Calculated properties

## CdCaSrF6 (P4/nmm)
r²SCAN results
cell volume per atom: 14.2 Å³/atom

## BaSiP2 (I-42d)
r2SCAN+rVV10 results
compression modulus: 60 GPa

## Pb4Pt3Pd (P-62m)
r²SCAN results
crystallographic density D_x: 13.68 g cm⁻³
signed distance to the hull of all other phases (positive above): 192 meV/atom
cohesive energy of the solid: 4.16 eV per atom
D(E_F): 0.73 per eV per atom

## InNa4O (F-43m)
r²SCAN results
compression modulus: 24 GPa